Calculated properties

crystal  symmetry  system  theory  remark  net spin magnetization integrated over the cell [μ_B]  largest single-site spin moment (m_max) [μ_B]
CoMgO2  Pmn2_1, No. 31  neutral Co_Mg, 32-atom supercell  PBE  not the ground state  27  2.366
lithium fluoride  -  neutral F_i, 32-atom supercell  PW91  -  1  0.404
titanium orthosilicate  C2, No. 5  F_O (site 4 of 5), 4.17% F doping  PBEsol  -  1  0.157
Ga3InSe2S2  P3m1, No. 156  Si_Ga (next to 1 In and 3 Se), 1/12 substitution  PBE  doubtful  0.399  0.033
SnAl6ZnN8  Pm, No. 6  neutral v_N (site 2 of 6), 32-atom supercell  LDA  doubtful  0.340  0.077
spinel CdIn2O4  Fd-3m  neutral Cd vacancy, 28-atom cell  PBE  -  1.999  0.393
Mn5O8  C2/m, No. 12  neutral Mn_i, 26-atom supercell  PBE  doubtful: the moment doesn't fit the electron count, so bands are partly filled on this k-mesh  2.809  3.556
cesium dihydrogen phosphate  P2_1/m, No. 11  neutral v_H (1-fold site), 32-atom supercell  MS2  -  1  0.532
In4Te2SeS  P3m1, No. 156  Sb_Se, 1/4 substitution  LDA  doubtful  0.000  0.000
GeSi5N8  I-4, No. 82  neutral v_Si (site 1 of 2), 28-atom supercell  r2SCAN  -  4  0.541
WZrLi2O6  R3, No. 146  N_O (site 1 of 2), 16.7% N doping  PBE  -  1  0.479
GaInS2  P6_3mc, No. 186  neutral v_In, (0001)-oriented, in-plane biaxial strain of +1.5%, supercell size 32 atoms  PBE+D3(BJ)  doubtful: the moment doesn't fit the electron count, so bands are partly filled on this k-mesh  0.891  0.129